First-principles data

Crystal; Symmetry; System; Theory; Remark; Voronoi atomic spin population ρ [electrons]
alpha-quartz SiO2; P3221; As on Si's site next to Mg on Si's site, charge 0, spin 1/2, about C1 symmetry, nucleus: Si with 4 O at 1.61 Å, 1.61 Å from the atom with the most spin; PBEsol on HSE06 geometries; HSE06, which gave the structure, may spread the hole too far; 0.002